DFT results

Calculations on Zr6AuSn2 (P-62m) with PBEsol yield a bulk modulus of 121 GPa.